At the DFT-r2SCAN level, a (110)-oriented surface of hieratite (KSF) (11.4 Å thick) shows an ionization energy of 8.75 eV.
According to PBE+D3, the (100) surface of In5As4Sb in I-4m2 (6.6 Å film) has an ionization energy of 4.60 eV.
At the DFT-PBE level, the CuBiOTe (100) surface in P4/nmm (8.0 Å thick) shows an ionization energy of 3.73 eV.
At the DFT-HSE06 level, a 2D sheet of Sb₄Se₃Te₃ in C2/m (N = 2 layers) shows an ionization energy of 5.05 eV.
According to HSE06@PBE, the (110) surface of zinc-blende CdSe in F-43m (8.6 Å film) has an ionization energy of 6.25 eV. In the lab, CdSe (phase not stated) shows an ionisation energy of 6.62 eV (single crystal, (110) face, 1x1 surface).
According to DFT-PBEsol, the Ga₅As₄Sb (100) surface in Imm2 (6.1 Å thick) has an ionization energy of 4.95 eV.
At the DFT-PBE level, the InAlBAs₃ (112̄0) surface in P3m1 (5.9 Å thick) shows an ionization energy of 4.57 eV.
At the DFT-PBEsol level, a (110)-oriented surface of boron nitride (BN) in F4̄3m (15.3 Å thick) shows an ionization energy of 6.73 eV.
According to rSCAN, a (001)-oriented surface of cadmium dichloride (CdCl₂) in Pnnm (3.9 Å thick) has an ionization energy of 8.28 eV.
At the DFT-PBE level, a (112̄0)-oriented surface of cadmium germanium nitride (CdGeN₂) in R3m (6.7 Å thick) shows an ionization energy of 5.31 eV.
According to DFT-PBE, a (111)-oriented surface of cubic diamond (carbon) (10.3 Å layer with hydrogen surface passivation) has an ionization energy of 3.59 eV.
At the PBE0@PBE level, a 2D sheet of Ge₄TeSe₃ shows an ionization energy of 4.86 eV.
According to DFT-PBEsol, the SnGe₃ (100) surface in Pmn2₁ (8.4 Å layer with hydrogen surface passivation) has an ionization energy of 4.71 eV.
At the RPBE level, the chalcopyrite BeSnAs₂ (110) surface (15.8 Å thick) shows an ionization energy of 4.66 eV.
At the LAK level, the GaAlPSb (112̄0) surface in P3m1 (8.2 Å thick) shows an ionization energy of 5.23 eV.
At the DFT-PBE level, the InGaAl₂P₄ (112̄0) surface in R3m (7.9 Å thick) shows an ionization energy of 5.68 eV.
At the DFT (LDA) level, the chalcopyrite copper aluminium disulphide (110) surface in I4̄2d (5.6 Å thick) shows an ionization energy of 5.80 eV.
According to DFT-PBEsol, the CdZnO₂ (112̄0) surface in P3m1 (5.1 Å thick) has an ionization energy of 5.85 eV.
At the PBE+D4 level, the (001) surface of KF in Fm-3m (16.0 Å film) shows an ionization energy of 6.00 eV. Measurements on KF (Fm-3m) find an ionisation energy of 10.44 eV (photoelectric threshold).
At the DFT (LDA) level, a 2D sheet of monoclinic indium(II) selenide (N = 2 layers) shows an ionization energy of 5.60 eV.
According to optB88-vdW, a 2D sheet of Zr₂SnPtS₈ in C2/m (N = 2 layers) has an ionization energy of 6.60 eV.
According to MS2, the tetragonal barium dioxide (001) surface in I4/mmm (6.9 Å thick) has an ionization energy of 4.56 eV.
At the rev-vdW-DF2 level, the ilmenite lithium metaniobate (101̄1) surface (4.3 Å thick) shows an ionization energy of 7.38 eV.
According to DFT-PBE, the GeSiO₄ (001) surface in P2/c (4.7 Å thick) has an ionization energy of 7.84 eV.
At the DFT-PBE level, the Si₃GeSn₂ (010) surface in Cm (4.1 Å layer with hydrogen surface passivation) shows an ionization energy of 4.98 eV.
At the PW91 level, the (0001) surface of alpha-quartz SiO2 in P3221 (7.3 Å film) shows an ionization energy of 8.55 eV. Measurements on SiO2 (amorphous) find an ionisation energy of 9.4 eV.
According to r2SCAN+SOC, the ZnSnAsSb (112̄0) surface in R3m (4.3 Å thick) has an ionization energy of 5.05 eV.
According to DFT-HSE06, a (112̄0)-oriented film of sodium bismuth disulfide (NaBiS₂) (approx. thickness: 8 Å, orientation: {110} (parent cubic basis), substitution: Y for outermost Bi) has an ionization energy of 5.50 eV.
At the HSE06@PBE level, a (110)-oriented film of lithium iodide (LiI) (roughly 11 Å in thickness, outermost I sites occupied by Br) shows an ionization energy of 5.91 eV.
According to optB88-vdW, a 2D sheet of dibismuth tritelluride (Bi₂Te₃) in R3̄m (1L) has an ionization energy of 5.60 eV. Measurements on Bi2Te3 (R-3m) find an ionisation energy of 5.3 eV (photoemission threshold).
According to DFT-r2SCAN, the MgZnPI (112̄0) surface in P3m1 (8.5 Å thick) has an ionization energy of 5.78 eV.
At the DFT-HSE06 level, the Na₂Mg₂SbAs (110) surface in Pmma (4.5 Å thick) shows an ionization energy of 4.06 eV.